{"formula": "Co4Al3Si", "sg": "P4/mmm", "case": "at 10 GPa", "xc": "DFT (LDA)", "DOS within ~0.2 eV of EF [states/eV per atom]": 0.699, "largest on-site spin moment [Bohr magnetons]": 0.000, "spin polarisation near the Fermi level [%]": 8.48}
{"formula": "Ni5PbGe", "sg": "P4/mmm", "xc": "hybrid DFT (HSE06)", "elastic tensor component C33 [GPa]": 237.2, "elastic tensor component C44 [GPa]": 77.77, "νH": 0.320, "speed of sound (longitudinal, polycrystalline) [km/s]": 4.954, "transverse sound velocity vt of the polycrystalline aggregate [km/s]": 2.549, "Debye temperature from elastic constants [K]": 360.1}
{"formula": "VNi3Se4", "sg": "P-42m", "xc": "hybrid DFT (HSE06)", "DOS within ~0.4 eV of EF [states/eV per atom]": 0.628}
{"formula": "ordered Sr2InAg3Sn1.5Ge2.5", "sg": "Fmm2", "xc": "r2SCAN+SOC", "DOS within ~0.4 eV of EF [states/eV per atom]": 0.258}
{"formula": "MnCoB2", "sg": "Pmc21", "case": "at 4 GPa", "xc": "hybrid DFT (HSE06)", "remark": "doubtful: the cell isn't fully relaxed", "DOS within ~0.2 eV of EF [states/eV per atom]": 0.235, "spin polarisation near the Fermi level [%]": -15.96, "largest on-site spin moment [Bohr magnetons]": 3.352}
{"formula": "Pt8Li", "sg": "I4/mmm", "xc": "r2SCAN+rVV10", "V/N [Å³/atom]": 14.7}
{"formula": "ordered Ba1.5Ca0.5HfS4", "sg": "P-3m1", "xc": "hybrid DFT (HSE06)", "formation energy per atom [eV/atom]": -1.95}
{"formula": "PbSnMgTe3", "sg": "C2/m", "case": "C2 order with 57% unlike pairs", "xc": "AK13", "direction-averaged hole mass mh (harmonic mean) [mₑ]": 0.167}